{"compound": "amorphous HfO2 with 6.7 OH per nm²", "system": "reaction [C4H9S]* + LaCp3 → C5H5* + [C4H9S]La(C5H5)2* (LaCp3 = tris(cyclopentadienyl)lanthanum) at a full inhibitor layer of butanethiol (bound by BuSH + OH* → C4H9S* + H2O; 3.3 per nm²), 1.19 nm² cell", "method": "rev-vdW-DF2//r²SCAN+rVV10", "remark": "not checked against measurements; one patch of a glass that a learned potential made", "reaction energy (from the separated reactants to the separated products) [eV]": 1.74}
{"compound": "clean copper (111) surface", "system": "bis(cyclopentadienyl)nickel adsorbed on a full inhibitor layer of aniline (bound by aniline → C6H6N* + ½ H2; 5.4 per nm²), less one molecule per cell,, 1.48 nm² cell, gas at 10 Pa", "method": "transition-state theory on r²SCAN+rVV10", "remark": "not checked against measurements; with estimated vibrations", "log10 of the equilibrium fractional coverage by the intact molecule, ignoring reactions (250 °C)": -8.2}
{"compound": "clean molybdenum (110) surface", "system": "(cyclopentadienyl)indium adsorbed on a full inhibitor layer of aniline (bound by aniline → C6H6N* + ½ H2; 2.6 per nm²), 1.54 nm² cell", "method": "rev-vdW-DF2//r²SCAN+rVV10", "remark": "not checked against measurements", "molecular adsorption energy (negative if bound) [eV]": -0.49}
{"compound": "bare TiN(100)", "system": "reaction [C4H7O]* + MoO2Cl2 → Cl* + [C4H7O]MoO2Cl* at a full inhibitor layer of butanal (bound by butanal → C4H7O* + ½ H2; 5.6 per nm²), 1.78 nm² cell, gas at 10 Pa", "method": "transition-state theory on rev-vdW-DF2//r²SCAN+rVV10", "remark": "not checked against measurements; from a constrained structure, not a true saddle; its electronic state is in doubt; the top may be a constrained point on the way into the layer; with estimated vibrations", "log10 of the rate constant of the reaction from the adsorbed state in s⁻¹ (400 °C)": 2.2}